According to r2SCAN+D3(BJ)-ATM, a neutral vacancy on the oxygen sublattice (VO) in Zr6AlO [#148] (vs. pure elements, 32 atoms/cell) has a ΔE_f of 5.99 eV.
According to r2SCAN+rVV10, a neutral vacancy on the tungsten sublattice (VW) in WPt2Ni2 [#12] (vs. pure elements, 30 atoms/cell) has a ΔE_f of 3.27 eV.
At the r2SCAN level, a neutral Mg-on-Zn antisite (site 5 of 5) in MgZn5S2Se4 [Cm] (24-atom cell, from the pure elements) shows a ΔE_f of -1.14 eV.
At the HSE06 level, a neutral tellurium self-interstitial (Te(i)) in HgZn5Se3Te3 [#156] (vs. pure elements, 36 atoms/cell) shows a ΔE_f of 2.34 eV.
According to HSE06, a neutral vacancy on the germanium sublattice (VGe) in SrGeN2 [#122] (vs. pure elements, 32 atoms/cell) (remark: doubtful: it includes the strain energy of another functional's geometry) has a ΔE_f of 7.95 eV.
According to HSE06, a neutral vacancy on the oxygen sublattice (VO) in cubic CdO2 [#205] (24-site supercell, μ_Cd at the Cd-rich limit) (remark: doubtful: it includes the strain energy of another functional's geometry) has a ΔE_f of -0.27 eV.
At the PBEsol level, a neutral vacancy on the indium sublattice (VIn) (next to 2 In and 10 Sn) in In3Sn5 [#47] (32-site supercell, μ_In at the In-rich limit) (remark: doubtful) shows a ΔE_f of 0.34 eV.
According to PBEsol, neutral phosphorus on the arsenic site (PAs) in La6P3As2Bi [#12] (vs. pure elements, 36 atoms/cell) has a ΔE_f of 0.01 eV.